DFT results

TASK gives B on Si's site with added H near the interface of pseudomorphic Si0.75Ge0.25 on Si(001) (7.5 Å into the Si from interface 1) (remark: one site in one model; one charge is only metastable; the passivant doesn't stay bonded at the defect; the same calculation in HSE06 missed its lab check) a (0/-1) charge transition level above the VBM of Si0.75Ge0.25 of 1.67 eV and a (0/-2) charge transition level above the VBM of Si0.75Ge0.25 of 1.01 eV. r2SCAN gives a Si vacancy with added H near the interface of SiO2 on Si0.75Ge0.25(001) strained to Si (in the Si0.75Ge0.25, 3.5 Å away from interface 1) (remark: one site in one model; a nearby site is lower; the defect moves or rebonds away from this site; the same calculation in HSE06 missed its lab check) a (0/-1) charge transition level above the VBM of Si0.75Ge0.25 of 0.17 eV.